monoclinic hafnia, niobium-vacancy pair (NbHf–VO), 3-coordinate O site, mean O–Hf bond length 2.08 Å, spin-only moments 0 μB (charge +3) and 1 μB (charge +2) / DD-r2SCAN (remark: the pair isn't bound at some charges; such values missed their lab check) / relaxation energy (charge +3, from the geometry of charge +2): 1.13 eV / Huang Rhys factor (charge +3, from the geometry of charge +2): 27 / effective phonon energy (charge +3, along the +3/+2 configuration coordinate): 35 meV / relaxation energy (charge +2, from the geometry of charge +3): 1.16 eV / Huang Rhys factor (charge +2, from the geometry of charge +3): 26 / effective phonon energy (charge +2, along the +3/+2 configuration coordinate): 38 meV
SiO2-covered Si3N4, Si dangling bond (backed by two N and one O) with added Cl (charge 0; 0.1 Å into the amorphous SiO2 from the interface; nearest its centre are Cl at 1.0 Å, Si at 1.0 Å and N at 2.2 Å) in a stack / PBEsol on HSE06 geometries (remark: atoms' shifts narrowly missed their lab check; one small model of the interface) / initial-state O 1s binding-energy shift caused by the defect (one atom 3.1 Å from the defect's centre): -0.07 eV / initial-state Si 2p binding-energy shift caused by the defect (one atom 3.2 Å from the defect's centre): 0.02 eV / initial-state O 1s binding-energy shift caused by the defect (one atom 3.3 Å from the defect's centre): -0.04 eV / initial-state Si 2p binding-energy shift caused by the defect (one atom 3.4 Å from the defect's centre): 0.21 eV / initial-state Si 2p binding-energy shift caused by the defect (one atom 3.5 Å from the defect's centre): -0.07 eV / initial-state O 1s binding-energy shift caused by the defect (one atom 3.6 Å from the defect's centre): -0.12 eV